| crystal | space group | system | method | remark | result | measured |
|---|---|---|---|---|---|---|
| TaTiV2O8 | Cm | - | MACE-MPA-0 (machine-learned potential) | - | K$_{0}$ 149 GPa | - |
| CdTe | Fm$\bar{3}$m | constrained to the MnTe lattice | HSE06 | - | theoretical electronic band gap 0.00 eV | unstrained CdTe (zincblende, F-43m): band gap 1.43 eV (298 K) |
| Mn2Re2O7 | I41/amd | - | PBE+U | - | net magnetic moment μ 0.00 μB per atom | - |
| ScIn$_{2}$GaN$_{4}$ | Cmmm | +0.75% [001] uniaxial strain | PET-OMat-S (machine-learned potential) | - | volume per atom 12.0 A^3/atom | - |
| SrCaTi$_{2}$O$_{6}$ | I$\bar{4}$2m | - | PBE | - | theoretical electronic band gap 2.27 eV | - |
| SnZnTe$_{2}$ | I4/mcm | - | PBEsol | - | volume per atom 25.8 A^3/atom | - |
| TiNb$_{3}$Co$_{8}$ | P$\bar{4}$m2 | - | LDA | doubtful: it includes the strain energy of another functional's geometry | formation energy -0.22 eV atom⁻¹ | - |
| Pb$_{2}$SSe | R$\bar{3}$m | initial space group R$\bar{3}$m | PBEsol | doubtful: it includes the strain energy of another functional's geometry | formation energy -0.54 eV atom⁻¹ | - |